Calculations on Mo3ReS6Te2 (space group Cm) (at 2 GPa) with r2SCAN+D3(BJ) yield a density of states within about 0.4 eV of the Fermi level of 0.233 states/eV per atom.
With DFT-PBEsol, we obtain for 2H-strontium nickelate (+3% uniaxial strain along [1-100]) (remark: doubtful) a hole mass (harmonic mean over directions) of 3.438 m_e.
Calculations on CsRbMgPb (space group Ama2) (on the lattice of CsKMgPb) with SCAN+rVV10 (remark: doubtful: the gap is so narrow that the bands may be crossed or inverted) yield a calculated smallest direct gap of 0.199 eV.
Calculations on La2Lu2In2O (space group I4/mmm) with DFT-HSE06 yield an elastic constant C33 of 109.2 GPa, an elastic constant C44 of 32.26 GPa, a Poisson's ratio (Hill average) of 0.223, a longitudinal speed of sound in a polycrystal of 3.923 km/s, a transverse speed of sound in a polycrystal of 2.342 km/s and an elastic Debye temperature of 258.3 K.
Calculations on Na4Li4HfSnO8 (space group P-1) with M08-SO yield a calculated smallest direct gap of 6.456 eV.
With DFT-r2SCAN, we obtain for MoIrCo5Al (space group Amm2) (-1% biaxial strain in the (100) plane) (remark: doubtful: the average over energy may be far from the value at the Fermi level itself, and can even change the other way) a density of states within about 0.2 eV of the Fermi level of 1.087 states/eV per atom.
With PBEsol+DMFT, we obtain for LaMnNP (space group P4/nmm) (+3% biaxial strain in the (001) plane, other dimensions held) a largest lasting moment of a d shell in the paramagnet of 1.094 μB, a largest instantaneous moment of a d shell of 2.162 μB and a mass enhancement of the quasiparticles of 2.422.
Calculations on Pb5Se6 (space group R-3m) with rev-vdW-DF2 yield a volume of 28.7 Å³ per atom.
With r2SCAN+D3(BJ), we obtain for C12Cl8N4O2 (space group C2/m) a density of 2.084 g/cm³, a mean distance to the nearest neighbour of 1.436 Å, a lattice constant a of 9.286 Å, a lattice constant b of 6.741 Å, a lattice constant c of 13.13 Å and a β of the conventional cell of 91.02 °.
Calculations on Ti2FeCo (space group P4/mmm) with vdW-DF2 yield a net moment of 0.20 μB per atom.
Calculations on In6TeSe2S3 (space group P3m1) (-3% uniaxial strain along [11-20]) with rev-vdW-DF2 yield a volume of 28.8 Å³ per atom.
Calculations on KInO2 (space group R-3m) with DFT-HSE06 yield a calculated smallest direct gap of 2.164 eV.
Calculations on Co3NiAl4 (space group Im-3m) with MS-B86bl yield a density of states within about 0.2 eV of the Fermi level of 0.372 states/eV per atom, a spin polarisation near the Fermi level of 51.48 % and a largest spin moment on one atom of 0.580 μB.
Calculations on Lu2ZnSi (space group P4/mmm) with SevenNet-0 (machine-learned potential) yield a volume of 20.2 Å³ per atom.
With DFT-r2SCAN, we obtain for D019 Ni3In (at 12 GPa) a net moment of 0.20 μB per atom.
With vdW-DF3-opt2, we obtain for TiCu6Al6 (space group Immm) a density of states within about 0.4 eV of the Fermi level of 0.329 states/eV per atom.